Calculated properties

formula & system & theory & remark & ⁶⁷Zn quadrupolar coupling constant C_Q [MHz] \\
\hline
amorphous InGaZnO4 with a low mass density of 4.75 g cm⁻³ & Zn atom (bonded to 4 O at 1.89 to 2.05 Å) (the lower in coupling of 2 such), sample 5, generated by quenching, no defect introduced & HSE06 on r²SCAN geometries & such values missed their lab check; a learned potential made the glass & -24.4 \\